DFT results

Q: What does SG4 give for Fr2RbH3 (space group I4/mmm) (remark: without LO-TO splitting)?
A: The highest phonon wavenumber at q = 0 (without LO–TO splitting) is 618 cm-1.

Task: estimate the DFT (PBEsol) result for MgC2 (space group P42/mnm) (+1% biaxial strain in the (001) plane, other dimensions held).
Answer: min. optical phonon freq. at Γ (imag. as negative) -99.70 cm-1, ⟨ε_∞⟩ 4.219, static refractive index n(0) averaged over directions 2.054 and double refraction (n_e − n_o) -0.170

Q: What does hybrid DFT (HSE06) give for Mg2Zn2S3Se (space group P3m1)?
A: The lattice parameter along the a axis is 3.980 Å, the length of lattice vector c is 12.93 Å, the theoretical density is 3.319 g/cc and the mean NN distance is 2.391 Å.

Q: What does SevenNet-l3i5 (machine-learned potential) give for LaScF6 (space group Fm-3m)?
A: The cell volume per atom is 20.8 Å3/atom.

Task: estimate the DFT (r2SCAN) result for SnCd3SSe3 (space group R3m) (at 0.5 GPa).
Answer: lattice parameter along the a axis 4.030 Å, length of lattice vector c 39.46 Å, theoretical density 6.506 g/cc, mean NN distance 2.824 Å, minimum first-shell distance around S 2.761 Å and d_max from S to its first coordination shell 2.780 Å

Q: What does WC give for SiSe2 (space group I-42d) (under biaxial strain of +3.6% in the (001) plane)?
A: The strain energy per atom is 3.162 meV per atom and the average in-plane stress (σ_xx + σ_yy)/2 (tensile > 0) is 0.658 GPa.

Task: estimate the DFT (r2SCAN) result for MgAu2S4 (space group I41/a).
Answer: max. Γ phonon freq. (computed cell) 377.0 cm-1

Q: What does DFT (PBEsol) give for GaAl2N3 (space group Imm2) (at 9 GPa) (remark: without LO-TO splitting)?
A: The highest phonon wavenumber at q = 0 (without LO–TO splitting) is 759 cm-1.

Q: What does DFT (PBEsol) give for Hf2CS MAX phase?
A: The electron-phonon resistivity at 300 K is 11.9 μΩ cm.

Q: What does DFT (PBEsol) give for InGaNAs (space group P3m1)?
A: The ΔH_f is -0.01 eV atom⁻¹.

Task: estimate the hybrid DFT (HSE06) result for KAuBr2 (space group P63/mmc) (same cell size and shape as KAuCl2).
Answer: mean NN distance 2.566 Å and average first-shell bond length around the Br site 2.372 Å

Task: estimate the r2SCAN+SOC result for HfZr4TaN6 (space group P3m1).
Answer: density of states N(E) averaged over approximately E_F ± 0.4 eV 0.279 states/eV per atom